Calculated properties

1. fivefold-coordinated site on ScF3(100), reaction Sc(N2H4)2* + 3 F* → Sc vacancy + ScF3(N2H4)2(g) at a top Sc atom (originally bonded to 5 F), cell area 1.62 nm²: RPBE//r2SCAN+rVV10 (remark: not checked against measurements; a state may be metastable; includes a rearrangement of the surface; the vacancy's form may be peculiar to r2SCAN+rVV10) energy to desorb the etch product 3.80 eV